DFT results

r2SCAN0 run on DyTiSbO6 (P312) (remark: 4f levels left out) finished: calculated energy band gap = 5.90 eV
r2SCAN+rVV10 run on Mg2HgCdSe4 (I-42m) finished: bulk modulus B0 = 52 GPa
r2SCAN+rVV10 run on Ag2ZnGeTe4 (I-4) finished: lattice thermal conductivity along the a axis at 300 K from the Boltzmann transport equation with r2SCAN = 1.25 W/(m K), b-axis lattice thermal conductivity at 300 K from the Boltzmann transport equation with r2SCAN = 1.25 W/(m K), lattice thermal conductivity κL in the c direction at 300 K from the phonon BTE with the r2SCAN functional = 1.18 W/(m K), phonon MFP at 50% of cumulative κL at 300 K from the Boltzmann transport equation with r2SCAN = 44.1 nm, direction-averaged phonon thermal conductivity of the isotopically pure crystal at 300 K from the Boltzmann transport equation with r2SCAN = 1.24 W/(m K), 4ph scattering rate Γ_4ph normalised by the total rate for heat-carrying modes at 300 K (BTE with r2SCAN force constants) = 27.5 %
r2SCAN+U run on spessartine (Mn3Al2Si3O12) finished: E_form = -2.90 eV atom⁻¹; vs measured: formation enthalpy -5693.6 kJ/mol (spessartine, 298 K)
r²SCAN run on CuAlGeS4 (I-4) finished: calculated minimum direct band gap = 2.26 eV
r2SCAN+U, with HSE06's ε∞ run on FeSb3(PO4)6 (R3) finished: static dielectric constant ε0 = 6.7
r2SCAN+rVV10 run on Tl2Cu2ZrTe4(001) (C2/m) finished: work function φ = 3.48 eV
r²SCAN run on Pd2GaTe (Pmmn) finished: theoretical density = 8.96 g/cm3, energy relative to the most stable decomposition products = 99 meV atom⁻¹, cohesion energy = 3.76 eV atom⁻¹, density of states at the Fermi level = 0.41 per eV per atom
a photodiode's simulation (drift-diffusion, with HSE06's gap and AMSET on r2SCAN's bands) run on RbPaO3 (Pm-3m) (remark: for evenly absorbed light, since the calculation absorbs none) finished: bandwidth (BW) as a photodiode = 0.79 GHz, saturation current density J_sat = 463.5 A/cm²
r²SCAN run on Sr3CaPt (Cm) finished: magnetic moment per atom = 0.00 μB per atom
r2SCAN+U run on SrMn2F6(11-22) (P-31m) finished: surface energy = 0.54 J m-2
r²SCAN run on Hf3Al4C6 (R-3m) finished: theoretical density = 7.68 g/cm3, energy relative to the most stable decomposition products = 20 meV atom⁻¹, cohesion energy = 6.70 eV atom⁻¹, density of states at the Fermi level = 0.14 per eV per atom
r²SCAN run on ScNb2C3 (P-3m1), spin-orbit: if heavy finished: r2SCAN electron-phonon resistivity at 300 K in the lowest-resistivity direction, including any SOC correction = 29.57 μΩ·cm, r2SCAN electrical resistivity anisotropy ratio (max/min, including any SOC correction) = 1.36, ρph(77 K) from Ziman's resistivity formula = 3.53 μΩ·cm, r2SCAN phonon-limited temperature coefficient of resistivity α at 300 K with any correction for spin-orbit coupling = 0.441 % per K, r2SCAN Drude scattering time τ of electrons at 300 K, including any SOC correction = 6.2 fs, ħω_p (r2SCAN, incl. any SOC correction) = 4.70 eV
r²SCAN run on CaGaP (Cmcm) finished: magnetic moment per atom = 0.00 μB per atom
GGA-PBEsol run on YCuSb2 (P4/nmm), (201) surface finished: surface energy = 0.96 J m-2
r2SCAN+D4 run on α-As2Te3 (C2/m), (201) surface finished: surface energy = 0.19 J m-2
r²SCAN run on Li2MgO2 (P-3m1) finished: lattice thermal conductivity along the a axis at 300 K from the Boltzmann transport equation with r2SCAN = 19.62 W/(m K), b-axis lattice thermal conductivity at 300 K from the Boltzmann transport equation with r2SCAN = 19.62 W/(m K), lattice thermal conductivity κL in the c direction at 300 K from the phonon BTE with the r2SCAN functional = 12.67 W/(m K), phonon MFP at 50% of cumulative κL at 300 K from the Boltzmann transport equation with r2SCAN = 17.5 nm, direction-averaged phonon thermal conductivity of the isotopically pure crystal at 300 K from the Boltzmann transport equation with r2SCAN = 18.03 W/(m K), 4ph scattering rate Γ_4ph normalised by the total rate for heat-carrying modes at 300 K (BTE with r2SCAN force constants) = 8.7 %
r²SCAN run on NaTi2N3 (P-3m1) finished: volume per atom = 10.6 A^3/atom
r2SCAN+U run on Fe4OF6 (C2/c) finished: magnetic moment per atom = 0.00 μB per atom
r2SCAN+rVV10 run on Ti8Nb (I4/mmm) finished: volume per atom = 17.3 A^3/atom
Boltzmann equation in r2SCAN+rVV10 run on Mg2HgZn2Se5 (C2), temperature: 300 finished: r2SCAN BTE lattice thermal conductivity at 300 K, averaged over x, y and z = 2.27 W/(m K), lattice thermal conductivity along the least conductive direction at 300 K (BTE, r2SCAN) = 2.20 W/(m K), lattice thermal conductivity anisotropy ratio κ_max/κ_min at 300 K (BTE, r2SCAN) = 1.08, r2SCAN Boltzmann-equation mean phonon linewidth relative to frequency at 300 K = 1.87 %, fraction of the phonon thermal conductivity carried by interband tunneling at 300 K (r2SCAN BTE) = 4.87 %
r2SCAN+rVV10 run on K2Te3 (Cmc21), (010) surface finished: surface energy = 0.29 J m-2
r²SCAN run on Sc2BiSe (R-3m) finished: r2SCAN plasma frequency = 3.64 eV, ρ(300 K) for 8 nm × 8 nm wire from r2SCAN = 57.8 μΩ·cm, ρph(77 K) from Ziman's formula with r2SCAN = 7.29 μΩ·cm, Drude momentum relaxation time at T = 300 K calculated with r²SCAN = 8.1 fs, temperature coefficient of the phonon-limited resistivity at 300 K in r2SCAN = 0.359 % per K, ratio of the largest to the smallest principal resistivity = 1.69
r2SCAN+rVV10 run on KIr2Sb2(001) (I4/mmm) finished: work function φ = 1.41 eV
GGA-PBEsol run on Ta2AuAl3 (P63/mmc) finished: calculated energy band gap = 0.00 eV
r²SCAN run on Zr3ZnS (Cmcm) finished: bulk modulus B0 = 121 GPa
r2SCAN+rVV10 run on K2Pd2Sn (P-3m1) finished: theoretical density = 3.77 g/cm3, energy relative to the most stable decomposition products = 32 meV atom⁻¹, cohesion energy = 3.15 eV atom⁻¹, density of states at the Fermi level = 0.53 per eV per atom
r²SCAN run on MnFe5Al6(010) (Cmmm) finished: work function φ = 4.59 eV
HSE run on Cu2AsS3 (Cmc21) finished: calculated energy band gap = 0.00 eV
r2SCAN, with PBEsol+U's ε∞ run on Gd4Mo4O11 (Pbam) finished: highest optical phonon frequency for q → 0 including the nonanalytic term = 699 cm⁻¹
r²SCAN run on Zr3GaO (Cmcm) finished: E_form = -1.50 eV atom⁻¹
Boltzmann equation in the hybrid HSE06 run on CaWN3 (C2/m) finished: proportion of lattice thermal conductivity due to interband phonon tunnelling at 300 K (Boltzmann transport, HSE06) = 4.00 %, lattice thermal conductivity anisotropy ratio κ_max/κ_min at 300 K (BTE, HSE06) = 1.98, κL along the lowest-κ direction at 300 K (HSE06, BTE) = 3.56 W/(m K), mean relative phonon linewidth at 300 K (HSE06) = 2.1 %, Tr(κph)/3 at 300 K at the HSE06 level = 4.96 W/(m K)